DFT results

Hg$_{3}$Mg$_{3}$ZnSe$_{7}$ in #146 by DFT-HSE06 → ρ 5.655 g/cm³, average distance from each atom to its closest neighbor 2.560 Å, cell length a 11.24 Å, c lattice constant 10.41 Å, mean nearest-neighbour (NN) distance of zinc for a coordination number of 4 2.483 Å, mean nearest-neighbour (NN) distance of magnesium for a coordination number of 4 2.579 Å
Mg$_{4}$S$_{3}$Te in #160 by LDA+U → calculated minimum direct band gap 1.111 eV
RuNiCuAl2 in I4mm, +2.4% uniaxial strain along [110], other dimensions held by AM05 → density of states within about 0.2 eV of the Fermi energy 0.455 states/eV per atom
CsRbH$_{2}$I$_{4}$ in #97 by MS2 → calculated minimum direct band gap 4.166 eV
CaGa$_{2}$SiN$_{4}$ in #121 by r2SCAN+D3(BJ) → CBM effective mass 0.24 m0
Hf$_{4}$TaW$_{3}$Si$_{4}$ in #121 by DFT-PBEsol → cell length a 5.295 Å, c lattice constant 14.34 Å, ρ 12.88 g/cm³, average distance from each atom to its closest neighbor 2.669 Å, shortest Hf nearest-neighbour distance 2.715 Å, longest Hf bond length in the first coordination shell 2.742 Å
TiAuB in #63 by DFT-r2SCAN → density of states within about 0.2 eV of the Fermi energy 0.348 states/eV per atom
In5GaN6 in P3m1 by DFT-r2SCAN (remark: without LO-TO splitting) → highest phonon wavenumber at q = 0 (without LO–TO splitting) 668 cm^-1